GGA-PBE gives a (10-10) slab of InAs (film thickness ~8 Å) a lattice constant a of 4.367 Å, a unit-cell parameter b of 7.173 Å, a mean NN distance of 2.634 Å and a geometric thickness (center to center of the outermost atoms) of 5.695 Å.

GGA-PBEsol gives orthorhombic ordered PbZr0.5Ti0.5O3 (#38) a lattice constant a of 4.021 Å, a unit-cell parameter b of 8.008 Å and a cell parameter along the c axis of 8.367 Å.

GGA-PBEsol gives SrCa4 (I4/m) a lattice constant a of 8.723 Å, a cell parameter along the c axis of 5.609 Å, a D_calc of 1.929 g/cm³, a mean NN distance of 3.854 Å and an average distance from Sr to its 12 nearest neighbors of 3.933 Å.

r²SCAN predicts that HfZr3CN3 (P3m1) has a lattice constant a of 3.197 Å and a cell parameter along the c axis of 11.02 Å.

r²SCAN predicts that orthorhombic ordered Mg0.4Zn0.6O (#44) has a lattice constant a of 3.229 Å, a unit-cell parameter b of 16.09 Å and a cell parameter along the c axis of 4.558 Å.

GGA-PBEsol predicts that trigonal In2AlGa3N6 (#157) has a lattice constant a of 5.692 Å, a cell parameter along the c axis of 5.333 Å, a D_calc of 6.101 g/cm³, a mean NN distance of 1.950 Å and a minimum atomic pair distance r_min of 1.860 Å.

rVV10 predicts that C substituting for P (next to 1 Al, 2 B and 1 P) in AlBP2 (C2/m) (1 in 24) has a lattice constant a of 11.89 Å, a unit-cell parameter b of 3.421 Å, a cell parameter along the c axis of 6.238 Å, an average distance from the dopant site to its 4 nearest neighbors of 1.869 Å and a ΔV/V (per-atom volumes) of -2.498 %.

GGA-PBEsol gives a F-for-O substitution in rutile (TiO2) (-1.2% biaxial strain in the (001) plane, 1/16 doping) a lattice constant a of 4.539 Å, a cell parameter along the c axis of 2.985 Å, an average distance from the dopant site to its 3 nearest neighbors of 2.112 Å and a ΔV/V (per-atom volumes) of 0.603 %.